ordered PbZr0.5Ti0.5O3 (R3m), Zr-site Ag by DFT-r2SCAN => silver Bader net charge at a total defect charge of +4 1.22 e, silver Bader net charge at a total defect charge of +3 1.20 e, silver Bader net charge at a total defect charge of 0 1.35 e, silver Bader net charge at a total defect charge of -2 1.00 e, silver Bader net charge at a total defect charge of -3 0.65 e
α-niobium(IV) oxide, Ag interstitial by DFT-r2SCAN (remark: this charge state isn't settled) => silver Bader net charge at a total defect charge of +3 0.61 e
PbZrO3 (Pbam), interstitial Ag by DFT-r2SCAN => silver Bader net charge at a total defect charge of +3 1.00 e, silver Bader net charge at a total defect charge of +1 0.42 e, silver Bader net charge at a total defect charge of -1 -0.25 e
zinc-blende cadmium(II) telluride, Ag interstitial by r2SCAN+rVV10 => silver Bader net charge at a total defect charge of +1 0.18 e